First-principles data

Compound; Symmetry; Case; Theory; Electron effective mass [mₑ]
HfZr3O8; P-4m2; +2.4% uniaxial strain along [110], other dimensions held; r2SCAN; 0.87
monoclinic SnPtS4; P2/m; -; PBE+D3(BJ); 0.47
monoclinic Sc2InN3; C2/m; -2.4% (001) biaxial strain, out-of-plane dimension fixed; LDA; 0.38
ScGe2SbTe5; P3m1; +2.25% shear strain between [11-20] and [0001]; LDA; 0.40